Calculated properties

| compound | space group | case | method | remark | net spin magnetic moment per cell [Bohr magnetons] | maximum local spin moment [Bohr magnetons] |
|---|---|---|---|---|---|---|
| Ni₅PtMn₂ | P4/mmm | neutral Pt vacancy (V_{Pt}), 32-atom cell | DFT (PBEsol) | - | 36.57 | 3.190 |
| Cu₂SrO₂ | I4₁/amd | Co atom occupying a Cu lattice site (Co_{Cu}), 12.5% Co | DFT (PBE) | - | 2 | 1.724 |
| ordered Si₀.₅Ge₀.₅ | P3m1 | neutral Si vacancy (V_{Si}) (site 1 of 6), 48-atom cell | DFT (LDA) | doubtful | 0.457 | 0.032 |
| beta-Zr₂N₂S | - | As atom occupying a S lattice site (As_{S}), 25% As | DFT (PBEsol) | doubtful | 0.101 | 0.049 |